DFT results

At the r2SCAN level, CdPd2Gd2 (space group P4/mbm, #127) shows an unsigned quadrupole coupling constant (QCC) of Pd of 148 MHz, a highest NQR transition frequency for Pd of 42.3 MHz, a cadmium electric field gradient (Vzz) of 7.29 ×10²¹ V/m² and an EFG asymmetry parameter η at the Cd site of 0.05.
According to r2SCAN, SrLa2B18 (space group P4/mmm) has a free-carrier plasma energy without interband screening of 4.50 eV, a lowest principal unscreened plasma frequency of 3.61 eV, a ħω of the lowest plasmon of 1.57 eV, an energy width of the transparent range above the plasmon of 0.45 eV, a solar absorptance of an opaque sample of 55 % and a visible light transmittance of a 10 nm film of 68 %.
At the r2SCAN+U+rVV10 level, FeAgNaBr5 (space group C2/c, #15) shows a shortest Fe–Br distance of 2.35 Å, a shortest Ag–Br distance of 2.59 Å and a shortest Na–Br distance of 2.84 Å.
At the r2SCAN level, PtNdSi (space group I4_1md, #109) shows a silicon electric field gradient (Vzz) of 1.65 ×10²¹ V/m² and an EFG asymmetry parameter η at the Si site of 0.40.
At the r2SCAN+rVV10 level, AgLa3GeSe7 (space group P6_3, #173) shows an occupied Ge 4s band center relative to the valence band maximum of -9.45 eV, an electron occupation of the 4p subshell per germanium atom of 2.3, an electron occupation of the 4p subshell per selenium atom of 4.6 and an occupied Se 4p band center relative to the valence band maximum of -2.13 eV.
At the r2SCAN level, CuZr8 (space group I4/mmm, #139) shows a wavelength of the dip in R(λ) of 530 nm and a reflectivity at the dip of 53 %.
According to r2SCAN+rVV10, CsCdBr2F (space group P4/mmm) has a me* (DOS) of 0.29 m0, an effective conduction band density of states (300 K) of 3.9e+18 cm⁻³, a gap to the next-higher conduction band of 3.38 eV, a hole eff. mass of 0.68 m0, a hole DOS mass mdh of 1.5 m0 and an effective density of states at the valence band edge at 300 K of 4.5e+19 cm⁻³.
At the r2SCAN+rVV10 level, BiBa6Se4 (space group Cmcm, #63) shows a B0 of 32 GPa.